Calculated properties

FeIr₂Mg₃ (No. 123) | hybrid DFT (HSE06) (remark: not the ground state) | ΔHf -0.2 eV per atom
DyIrSi₃ (No. 107) | DFT (r2SCAN) | ΔHf -0.8 eV per atom
Cu₂Al₂SeSTe₂ (No. 5) | hybrid DFT (HSE06) | ΔHf -0.7 eV per atom
InAl₂GaP₂Sb₂ (No. 6) | hybrid DFT (HSE06) | ΔHf -0.4 eV per atom
chalcopyrite zinc germanium diphosphide (No. 122) | LAK (remark: doubtful: it includes the strain energy of another functional's geometry) | ΔHf -0.3 eV per atom; vs observed: formation enthalpy = -96.7 kJ/mol
HfSnSe₄ (No. 12) | rVV10 | ΔHf -0.7 eV per atom
CsCl-type TiRh | hybrid DFT (HSE06) | ΔHf -0.9 eV per atom; vs observed: TiRh (phase not stated): formation enthalpy = -0.741 eV/atom (calorimetry at 1400 K, high-temperature mixing calorimetry)
HfPtS₃Te (No. 156) | SCAN (remark: doubtful: it includes the strain energy of another functional's geometry) | ΔHf -0.9 eV per atom
CsRbLi₂Cl₄ (No. 38) | WC (remark: doubtful: it includes the strain energy of another functional's geometry) | ΔHf -1.9 eV per atom
Ba₂Mg₂O₂SeTe (No. 156) | DFT (r2SCAN) | ΔHf -2.3 eV per atom
Cs₂HgSe (No. 225) | DFT (PBEsol) | ΔHf -0.8 eV per atom
Mg3TaPd4 (P4/mmm) | DFT (r2SCAN) | ΔHf -0.6 eV per atom
CrFe₄ (No. 139) | DFT (PBEsol) | ΔHf 0.0 eV per atom
CdHg2Zn2Se5 (I-4m2) | rVV10 | ΔHf -0.4 eV per atom
La₂Cu (No. 140) | MS0 | ΔHf -0.1 eV per atom
Ta₈Al₂SiGe (No. 89) | WC (remark: doubtful: it includes the strain energy of another functional's geometry) | ΔHf -0.3 eV per atom
ScPt₂Sn (No. 194) | DFT-LDA (remark: doubtful: it includes the strain energy of another functional's geometry) | ΔHf -0.9 eV per atom
Ge₂SSeTe₂ (No. 156) | BEEF-vdW | ΔHf 0.0 eV per atom
GaIn2B2As5 (Cm) | MACE-MPA-0 (machine-learned potential) | ΔHf 0.1 eV per atom
Cd₄HgSeTe₄ (No. 160) | hybrid DFT (HSE06) | ΔHf -0.6 eV per atom
Co₂Si (dicobalt silicide) (No. 225) | DFT-LDA | ΔHf -0.3 eV per atom; vs observed: Co2Si (Pnma): formation enthalpy = -115 kJ/mol (298 K)
Ca₂NH (dicalcium nitride hydride) (No. 164) | DFT (r2SCAN) | ΔHf -0.9 eV per atom
LiRuAs (P-62m) | hybrid DFT (HSE06) (remark: doubtful: it includes the strain energy of another functional's geometry) | ΔHf -0.5 eV per atom
HfZr₃Ag₂ (No. 99) | MS-B86bl | ΔHf -0.2 eV per atom
YPd₆Ga (No. 123) | DFT (r2SCAN) | ΔHf -0.7 eV per atom
TiSnS₃Te (No. 156) | r²SCAN+D3(BJ) | ΔHf -0.9 eV per atom
K₂PdS₂ (No. 36) | DFT (PBEsol) | ΔHf -0.9 eV per atom
Ba₂Bi₂O₇ (No. 74) | DFT (r2SCAN) | ΔHf -1.8 eV per atom
Sr₂Mg₂Zn₃AgSi₄ (No. 8) | hybrid DFT (HSE06) (remark: doubtful: it includes the strain energy of another functional's geometry) | ΔHf -0.2 eV per atom
InGaPAs (Pmc21) | PET-OMat-S (machine-learned potential) | ΔHf -0.3 eV per atom
Sr3PbO4 (Pm-3m) | SCAN (remark: doubtful: it includes the strain energy of another functional's geometry) | ΔHf -2.6 eV per atom
Ga₃AlN₂As₂ (No. 42) | r²SCAN+D3(BJ) | ΔHf -0.4 eV per atom